DFT results

wurtzite AlN co-doped with Sr (12.5% of cation sites) and Hf (12.5% of cation sites), stress-free, one quasi-random Al36Sr6Hf6N48 cell / DFT-PBEsol (remark: the same calculation in r2SCAN+rVV10 missed its lab check) / optical permittivity perpendicular to c: 5.42 / optical permittivity along c: 5.62